Computed values

HSE06-D3(BJ)//r2SCAN+rVV10 predicts that the reaction SiH2Cl2(g) → SiHCl2* + H* (dissociative adsorption) at the two atoms of one dimer (bare Si and bare Si) on otherwise Br-saturated Si(001)(2×1) (2.36 nm² supercell) (remark: not checked against measurements) has an adsorption energy before reaction (negative if bound) of -0.86 eV and a reaction energy (from the separated reactants to the product) of -2.37 eV.
HSE06-D3(BJ)//r2SCAN+rVV10 with a CCSD(T) cluster correction gives the etch step (*O)Si(OH)3 + H3PO4(g) → *OH + Si(OH)3(OPO(OH)2)(g) (H3PO4 breaking the last Si-O back bond; once the site has reacted with 1 H2O) on low-quartz SiO$_{2}$ (0001) surface covered with geminal silanols at 9.7 OH groups per nm² (cell area 1.44 nm²) (remark: not checked against measurements) an adsorption energy before reaction (negative if bound) of -1.15 eV, a reaction energy (from the separated reactants to the separated products) of 0.57 eV, a reaction energy (from the separated reactants to the adsorbed products, before desorption) of -0.87 eV and a desorption energy of the gaseous product of 1.45 eV.
ωB97M-V//r2SCAN+rVV10 with a CCSD(T) cluster correction gives the etch step (*Ge)2Ge(OH)2 + H2O(g) → (*Ge)Ge(OH)3 + *GeH (H2O breaking the Ge-Ge back bond; once the site has reacted with 1 H2O) on Si$_{0.5}$Ge$_{0.5}$(100)-(2×1) with one H per dimer atom (1.22 nm² supercell) (remark: not checked against measurements; one random arrangement of the alloy) an adsorption energy before reaction (negative if bound) of -0.47 eV and a reaction energy (from the separated reactants to the product) of 0.18 eV.